DFT results

Crystal	Symmetry	System	Functional	Remark	Near-EF spin polarization [%]
Co2AgAl	P-6m2	(11-20) surface, 4.0 Å film	DFT-r2SCAN	doubtful	-10.05